DFT results

When a single Cu adatom at an Mn-substituted B-type step of Cu(111), with every second edge atom replaced by Mn is calculated with RPBE (remark: the same calculation in r2SCAN+rVV10 missed its lab check on metal adatoms; the added element's arrangement is assumed), the E_ad at the lower side of the step edge (isolated-atom reference, negative = stable) is -2.841 eV.
We ran PBEsol on an adsorbed Ir monomer at a type-B step (triangular microfacet) on Ru(0001) (remark: the same calculation in r2SCAN+rVV10 missed its lab check on metal adatoms) and found that its E_ad at the lower side of the step edge (isolated-atom reference, negative = stable) is -7.710 eV.
We ran r2SCAN+rVV10 on a single Rh adatom at a close-packed step of Ir(100) (remark: this method missed its lab check on metal adatoms) and found that its E_ad at the lower side of the step edge (isolated-atom reference, negative = stable) is -6.004 eV.
We ran RPBE on an isolated Rh adatom at an Sn-alloyed A-type step edge on Rh(111) (Sn in alternate edge sites) (remark: the same calculation in r2SCAN+rVV10 missed its lab check on metal adatoms; the added element's arrangement is assumed) and found that its E_ad at the lower side of the step edge (isolated-atom reference, negative = stable) is -4.612 eV.
We ran RPBE on a single Ta adatom at a densely packed step edge of Mo(110) (remark: the same calculation in r2SCAN+rVV10 missed its lab check on metal adatoms) and found that its E_ad at the lower side of the step edge (isolated-atom reference, negative = stable) is -7.151 eV.